Calculated properties

crystal	system	theory	remark	min E_seg vs. substitutional solute in bulk CoSi (E_seg < 0: segregation favored) [eV]
Si substituting for Co at the coincidence interface of B20 CoSi(001) with TiN(001)	1 antisite/0.77 nm², 4:9 surface-cell match, twist angle 0°, strain in TiN of -2.4% and -2.4%	r²SCAN	not checked against measurements; an idealized interface, with no sites tried inside the TiN; the host has moments that may be an artifact; the interface was relaxed in a higher electronic state	-1.96